We ran PET-OMat-S (machine-learned potential) on YbScRh2Te2 (space group P-4m2, No. 115) and found that its lowest optical phonon at the zone centre (negative if imaginary) is 105.8 cm⁻¹.
When TiNi4 (space group R-3m, No. 166) is calculated with PET-OMat-S (machine-learned potential), the formation energy is -0.01 eV per atom.